Calculated properties

compound & space group & case & method & remark & result \\
\hline
Nb on W's site beside C on Se's site in free-standing monolayer 2H-WSe2 & - & - & r2SCAN+rVV10 & not checked against measurements & binding energy (positive if they attract) (between neutral defects) -0.07 eV \\
gas-phase reaction Ru(cod)(CO)2 + Si2H6 → Ru(SiH3)2(cod)(CO)2 & - & cod: 1,5-cyclooctadiene & ωB97M-V//ωB97X-D3(BJ) & this method missed its lab check on transition metals' reaction enthalpies & reaction enthalpy at 298 K -185.4 kJ/mol; Gibbs energy of reaction at 100 °C and 1 bar -113.1 kJ/mol; Gibbs energy of reaction at 200 °C and 1 bar -93.7 kJ/mol; Gibbs energy of reaction at 300 °C and 1 bar -74.4 kJ/mol; Gibbs energy of reaction at 400 °C and 1 bar -55.3 kJ/mol \\
the first transition state in the aqueous cleavage of the Hf-O bond of Hf(OH)3-OY(OH)2(H2O) (a cluster model of doped or mixed HfO2) by H2O2 (keeping its O-O bond) & - & 3 further explicit waters, etchant at 1 mol/L, a path on which the metal first binds the new group; at this point: Hf-O forms and H transfer & B3LYP-D4/C-PCM & - & Hf-O distance (bond to the leaving group) 2.128 Å; magnitude of the imaginary frequency 54 cm-1; Hf-O distance (forming bond) 3.406 Å; angle between the forming bond and the bond to the leaving group 76 degrees \\
CoCl2···CH3OH precursor complex on the gas-phase protolysis pathway to Co(CH3O)Cl + HCl & - & quartet state & ωB97X-D3(BJ) & - & H-Cl distance (bond that the reaction forms) 2.90 Å; H-Cl Mayer bond order (bond that the reaction forms) 0.03 \\
β-Ga2O3 & C2/m & N on O's site next to a vacancy of O, on the O site with 4 Ga neighbours at a mean 2.01 Å and the O site with 3 Ga neighbours at a mean 1.87 Å, net spin 1 μB at charge +2 and 0 μB at charge +1, in a metastable form at charge +1 & DD-r2SCAN & - & mass-weighted displacement ΔQ between the charge states (+2/+1) 2.23 amu^½ Å; largest displacement of an atom between the charge states (+2/+1) 0.19 Å \\
wurtzite cadmium selenide & #186 & Sc atom occupying a Cd lattice site (ScCd) & r2SCAN+rVV10 & - & Bader charge of the Sc atom (defect charge +1) 1.80 e \\
pristine (1-102) face of the α polymorph of Al2O3 & - & ordered monolayer of the sulfonic acid C10H5F17O3S (R-SO3H → RSO3* + H*, R = 1H,1H,2H,2H-perfluorodecyl, H* on a surface anion), coverage 3.08 molecules nm⁻², 3 per surface cell & r2SCAN+rVV10 on rev-vdW-DF2 geometries & not checked against measurements & reaction energy per molecule (from the uncoated surface and the gas, negative if favourable) -4.39 eV \\
non-crystalline In-Zn oxide of metal composition In:Zn = 1:3 & - & Zn atom (bonded to 4 O and 1 H; to 4 O without the defect; 1.83 Å from the defect) at interstitial H (charge -1; as H on metal; nearest metals Zn at 1.5 Å, Zn at 1.8 Å, Zn at 2.1 Å, Zn at 2.7 Å and Zn at 3.1 Å) & r2SCAN & such values missed their lab check; a learned potential made the glass; usually not the lowest form at this charge & quadrupole coupling C_Q of ⁶⁷Zn -18.2 MHz; field-gradient asymmetry η 0.85 \\
Ga(C2H5)3 + CH3 → Ga(C2H4)(C2H5)2 + CH4 (abstraction, gas phase) & - & - & ωB97X-D3(BJ) & - & C-H distance (reacting bond in the first reactant) 1.10 Å; C-H Mayer bond order (reacting bond in the first reactant) 0.97; Hirshfeld charge on the Ga in the first reactant 0.50 e; Hirshfeld charge on the C at the reaction site in the first reactant -0.13 e \\
zincblende Si0.5Ge0.5 & - & Sn–vacancy complex (SnGe–VSi), an ordered alloy, charge 0, spin 1, about C3v symmetry, nucleus: Ge with 4 Si at 2.40 to 2.44 Å, 4.04 Å from the atom with the most spin, mean of 3 alike & HSE06 & the ground state is unsure; probably depends on the cell's size; the isotropic part lacks core polarization & principal ⁷³Ge hyperfine value (smallest in size) -1.82 MHz; principal ⁷³Ge hyperfine value (middle in size) -1.90 MHz; principal ⁷³Ge hyperfine value (largest in size) -3.86 MHz \\
N2O* → NO* + N* on Rh(111) precovered with 3.0 PF3/nm² & - & cell cross-section 1.01 nm^2 & RPBE//rev-vdW-DF2 & not checked against measurements & reaction energy (each species adsorbed separately) -1.33 eV \\
Ti at the Cu(111)/W(110) coincidence interface & - & solute substituted into the most open Cu site, one per 1.11 nm², 10:8 surface cells matched, rotation angle 5.3°, W strains -0.3% and -2.3% & r2SCAN & not checked against measurements; an idealized interface, with no sites tried inside the W & segregation energy from a substitutional site in bulk Cu (negative if bound) -0.55 eV \\
monoclinic hafnium oxide & - & W–H complex (W_{Hf}–H_{i}), charge 0, spin 1/2, about C1 symmetry, nucleus: O with 2 Hf at 2.04 to 2.14 Å, 1 W at 2.06 Å and 1 H at 2.07 Å, 2.06 Å from the atom with the most spin & PBEsol on HSE06 geometries & - & isotropic ¹⁷O hyperfine coupling a 2.46 MHz; axial ¹⁷O hyperfine coupling b (A∥ = a + 2b) -5.44 MHz; quadrupole coupling eQVzz/h of ¹⁷O -3.32 MHz; net spin on the atom (in its Voronoi cell) 0.042 electrons \\
the reaction Ni(iPr-dad)* → Ni* + iPr-dad* on Al-terminated Ni2Al3(10-11) & - & iPr-dad: 1,4-diisopropyl-1,4-diazabutadiene & harmonic transition-state theory on r2SCAN+rVV10//rev-vdW-DF2 & the same calculation in rev-vdW-DF2 missed its lab check on barriers; the barrier may be far too high, as the top wasn't joined to the reactant; no saddle, as the path falls straight to the products & log10 of the forward rate constant in s⁻¹ (200 °C) 7.1; log10 of the forward rate constant in s⁻¹ (300 °C) 8.1; log10 of the forward rate constant in s⁻¹ (400 °C) 8.9 \\
perovskite BaZrO3 with 2 Gd for Ba and 1 Ba vacancy in 8 formula units & - & lowest arrangement found, stress-free, space group Pmm2, pseudocubic axes a ≤ b ≤ c, single domain at 0 K and fixed strain & LDA & the same calculation in r2SCAN+rVV10 missed its lab check & mean static permittivity 29.7; static permittivity along a 28.1; static permittivity along b 29.1; static permittivity along c 31.9 \\
the Si vacancy on Si-terminated C49 TiSi2(021) & - & top atoms shifted to the lowest form found in the cut's own cell & RPBE & not checked against measurements; its lowest form is 2 × Si vacancy plus Si adatom; may depend on the cell's size; uses lower magnetic states in which it wasn't relaxed & effective formation energy (against the bulk, stoichiometric crystal at 300 °C) 0.38 eV \\
bare (111)-oriented aluminum surface & - & ordered monolayer of the sulfonic acid C12H26O3S (R-SO3H → RSO3* + ½ H2, R = dodecyl), coverage 4.15 molecules nm⁻², 2 per surface cell & optB88-vdW on rev-vdW-DF2 geometries & not checked against measurements; a thicker slab binds a little more weakly & reaction energy per molecule (from the uncoated surface and the gas, negative if favourable) -3.61 eV \\
gaseous Zr(OMe)4(SMe2) & - & name: (dimethyl sulfide)tetramethoxozirconium & ωB97M-V without VV10//ωB97X-D3(BJ) & - & dipole moment 2.21 D \\
interstitial Si near the interface of HfO2/SiO2 on Si(001) & - & 2.6 Å into the amorphous SiO2 from interface 1, the upper (001) face of Si against SiO2, bonded to 2 O at charge +2, bonded to 1 O + 2 Si at charge -2, Fermi level at the VBM of Si, against Si & HISS & one site in one model; its depth differs with its charge; not checked against measurements & formation energy (charge +2) 3.07 eV \\
GeH4 at the H-terminated 4H-SiC(0001) surface, one H atom per topmost Si & - & not dissociated, surface concentration 1.02E14 cm-2 & HSE06-D3//r2SCAN+rVV10 & not checked against measurements & adsorption energy (negative if bound) -0.23 eV \\
the aqueous oxidation of the Si-Si bond of SiH2(SiH3)-SiH3 (a cluster model of silicon) by H2O2 with HCl & - & 3 further explicit waters, etchant at 1 mol/L, its parts already together, one-step oxidation & r2SCAN-D4/SMD//B3LYP-D4 & this method missed its lab check; another saddle is lower in this method & Gibbs energy barrier at 25 °C (largest rise from the reactants or any minimum reached first) 100.6 kJ/mol; log10 of the Eyring rate per bond in s⁻¹ (25 °C, 1 mol/L of preassociated etchant) -4.8 \\
2H-molybdenum ditelluride & #194 & Ge atom occupying a Mo lattice site (GeMo), Δμi = 0 for all elements, relative to the elemental phases & HSE06 & not converged with the cell's size; a hybrid suits this metal reservoir poorly; not checked against measurements & formation energy with Fermi level in mid gap 3.09 eV; most stable charge with Fermi level in mid gap 0.00 e; formation energy with Fermi level at valence band top (charge 0) 3.09 eV \\
non-crystalline In-Zn oxide of metal composition In:Zn = 1:5 & - & Zn atom (bonded to 4 O; 3.40 Å from the defect) at an O vacancy (charge 0; the missing O was bonded to 4 Zn; nearest metals Zn at 1.6 Å, Zn at 1.7 Å, Zn at 1.8 Å, Zn at 2.5 Å and In at 3.0 Å) & LAK on r2SCAN geometries & such values missed their lab check; a learned potential made the glass; it may ionize in a larger cell & quadrupole coupling C_Q of ⁶⁷Zn 19.4 MHz \\
N on O's site with added H near the interface of amorphous Al2O3 on amorphous InGaZn4O7 & - & 2.2 Å into the amorphous InGaZn4O7 from interface 1 & r2SCAN & one site in one model; includes a wider rearrangement of the stack; the passivant doesn't stay bonded at the defect; not checked against measurements & binding energy (positive if bound) relative to a free H atom (charge +3 before and after) 3.48 eV \\
thermal atomic layer deposition of CoSi2 on the Co/Si-terminated CoSi2(110) surface with cyclopentadienylcobalt dicarbonyl followed by Si2Cl6 and then H2 & - & doses: 10 Pa for 2 s then 100 Pa for 10 s then 100 Pa for 10 s, with 5 s purges & a mean-field microkinetic model on r2SCAN+rVV10//rev-vdW-DF2 (worse than guessing on published processes) & this model missed its lab check; the precursor already loosens a ligand as it lands; the model has no sink for the precursor's carbon, so any that stays limits growth; no growth of CoSi2, with solid C favoured; that may be false, as this functional puts deposition too far uphill & net Co growth per cycle (300 °C) 0.00 atoms/nm²; net Si growth per cycle (300 °C) 0.00 atoms/nm² \\
perovskite (SrTiO3)_8 containing 2 Sr-site Nd and 2 Ti-site Al & - & a single unstressed quasi-random cell & HSE06 on r2SCAN+rVV10 geometries & not checked against measurements; the frozen 4f shell biases this method & energy relative to 0.75 perovskite SrTiO3 + 0.25 perovskite NdAlO3 72.3 meV per formula unit \\
a single Os adatom on Ta(110) & - & - & r2SCAN+rVV10 & this method missed its lab check on barriers & hopping diffusion barrier in the easiest direction 0.857 eV \\
(111) surface of iridium with 25% of its fcc hollows occupied by oxygen in a 2×2 superstructure & - & S atom (bonded to 4 F, and to Ir of the surface) of intact adsorbed SF4, surface coverage 0.98 nm⁻² & RPBE ΔSCF on r2SCAN+rVV10 geometries & not checked against measurements; at best metastable, as a reacted form is lower & core-level S 2p3/2 binding-energy shift (relative to S bonded to 4 F in gaseous SF4, after adding the adsorbate-free surface's work function) -3.39 eV \\
α-cristobalite SiO2(101) with a single-silanol density of 4.9 nm⁻² & - & reaction O-H* + W(NtBu)2(NMe2)2 → O-W(NtBu)(NHtBu)(NMe2)2* (addition across a double bond), slab area 1.63 nm² per cell & r2SCAN+rVV10 & not checked against measurements & activation barrier (from the adsorbed state) 0.31 eV; transition-state energy (relative to the separated reactants) -0.86 eV; reverse barrier 0.71 eV; overall barrier (largest rise from any state to a later one) 0.31 eV \\
amorphous InGaZnO4 & - & metal with a share of the trapped electrons at an O vacancy holding one H (charge -1; with two electrons trapped on metals) & HSE06 ΔSCF on r2SCAN geometries & not checked against measurements; a learned potential made the glass; some sites may ionize in a larger cell; some sites include a lasting rearrangement of the glass; most sites are probably less stable than at charge +1 & scatter (1σ) of the core-level Zn 2p binding-energy shift (over 27 sites where that is Zn) 0.33 eV \\
wurtzite aluminum nitride & #186 & Cr atom occupying an Al lattice site (CrAl), charge +1, spin 1, about C3v symmetry, nucleus: Al with 4 N at 1.88 to 1.93 Å, 3.13 Å from the atom with the most spin, mean of 6 alike & DD-PBE0 on HSE06 geometries & the isotropic part lacks core polarization & isotropic ²⁷Al hyperfine coupling a 7.40 MHz; axial ²⁷Al hyperfine coupling b (A∥ = a + 2b) 0.95 MHz \\
gas-phase dissociative ionization e⁻ + TaF4(SMe) → TaF4 + SMe⁺ (rearranged) + 2 e⁻ & - & - & CCSD(T)//ωB97X-D3(BJ) & not checked against measurements & thermochemical threshold energy at 0 K 11.16 eV \\